tetragonal Cs2GeI6Sn (P4/m, No. 83)
functional: DFT (PBE)
hole effective mass (harmonic mean over directions): 0.079 mₑ

orthorhombic GeO (Cmc2_1, No. 36)
functional: DFT-LDA
hole effective mass (harmonic mean over directions): 1.021 mₑ